DFT results

crystal & space group & case & functional & result \\
\hline
ordered Ga0.5Al0.5BN2 & Pm, No. 6 & biaxially strained by -3% in the (010) plane & LAK & energy relative to the unstrained cell 34.72 meV/atom; mean in-plane stress, positive in tension -21.82 GPa \\
Ag8SF6 & R-3, No. 148 & biaxially strained by +0.5% in the (10-10) plane & r2SCAN+rVV10 & energy relative to the unstrained cell 0.063 meV/atom; mean in-plane stress, positive in tension 0.126 GPa \\
SrBiBS4 & C2/m, No. 12 & biaxially strained by +1.2% in the (100) plane & r²SCAN & energy relative to the unstrained cell 1.482 meV/atom; mean in-plane stress, positive in tension 0.809 GPa \\
ZrNiAl-type LaPdSn & - & [11-20] axis strained uniaxially by +4.5% & CHGNet 0.3.0 (machine-learned potential) & energy relative to the unstrained cell 2.987 meV/atom; uniaxial stress, positive in tension 0.874 GPa \\
Sc2SiTe & R-3m, No. 166 & biaxially strained by -1% in the (10-10) plane & PET-OMat-S (machine-learned potential) & energy relative to the unstrained cell 1.648 meV/atom; mean in-plane stress, positive in tension -1.167 GPa \\
ordered Ga0.5Al0.5P & P-4m2, No. 115 & -2.4% biaxial (110) strain at constant perpendicular cell length & PET-OMat-S (machine-learned potential) & energy relative to the unstrained cell 14.22 meV/atom; mean in-plane stress, positive in tension -4.774 GPa \\
ZrTa2Rh9 intermetallic & P-3m1, No. 164 & [11-20] axis strained uniaxially by +1% & PET-OMat-S (machine-learned potential) & energy relative to the unstrained cell 1.640 meV/atom; uniaxial stress, positive in tension 3.447 GPa \\
tantala & Cmmm, No. 65 & sheared by +2.4% between the [100] and [010] axes & r²SCAN & energy relative to the unstrained cell 0.385 meV/atom; shear stress 0.377 GPa \\